V_N near the interfaces of Si3N4 on polar-terminated Al0.25Ga0.75N (5.3 Å inside the a-Si3N4 layer, measured from interface 2 with the N-face (000-1) of Al0.25Ga0.75N, site bonded to 3 Si atoms) was studied in TASK (remark: one site in one model; a metastable level in HSE06; a lower state of another sort isn't counted; the same calculation in HSE06 missed its lab check), where its (0/-1) charge transition level above the VBM of Al0.25Ga0.75N equals 2.59 eV.
bismuth-doped HfO2 in the polar Pca2_1 phase, Bi on 6.25% of cation sites with compensating V_O on 1.56% of O sites (zero external stress, single Hf30Bi2O63 SQS cell, concerted ferroelectric switching via tetragonal geometry) was studied in HSE06 on r²SCAN+rVV10 geometries (remark: the tetragonal structure is distorted), where its calculated VBM–CBM gap (at the transition state) equals 3.75 eV.